crystal	symmetry	case	method	remark	⁶⁷Zn isotropic hyperfine interaction A_iso [MHz]	axial hyperfine parameter b(⁶⁷Zn) (where A∥ = a + 2b) [MHz]
InGaZnO4	P2/m, monoclinic	Zn_{Ga}-Zn_{Ga} associate, Ga and Zn ordered in rows, charge -1, spin 1/2, about Cs symmetry, nucleus: Zn with 4 O at 1.96 to 2.00 Å, 2.0 Å from the atom with the most spin	DFT-HSE06	the isotropic part lacks core polarization	-17.6	-1.26